## gaseous Mo(CO)5(PH3), name: pentacarbonyl(phosphine)molybdenum
ωB97M-V//ωB97X-D3(BJ) results
ΔE for relaxation of the anion from the neutral geometry to a weakly bound fragment complex: -0.36 eV

## gaseous H2O, name: water
binary-encounter-Bethe (BEB) theory on G0W0 levels//ωB97X-D3(BJ) results
remark: not checked against measurements
15 eV total electron ionisation (EI) cross-section: 0.128 Å²
20 eV total electron ionisation (EI) cross-section: 0.568 Å²
30 eV total electron ionisation (EI) cross-section: 1.35 Å²
50 eV total electron ionisation (EI) cross-section: 2.14 Å²
70 eV total electron ionisation (EI) cross-section: 2.42 Å²
100 eV total electron ionisation (EI) cross-section: 2.48 Å²

## NH₂- and NH-covered beta-phase Si₃N₄(0001) (6.0 and 6.0 per nm², respectively), intact adsorbed Zr(NMe2)4, adsorbed at an areal density of 0.67/nm²
r2SCAN on r2SCAN+rVV10 geometries results
adsorption-induced vacuum level shift ΔE_vac (relative to the surface without adsorbate): -0.04 eV

## gas-phase dissociative electron attachment e⁻ + GaMe3(SMe2) → GaMe3⁻ + Me2S
CCSD(T)//ωB97X-D3(BJ) results
remark: not checked against measurements
thermochemical onset at 0 K: 0.69 eV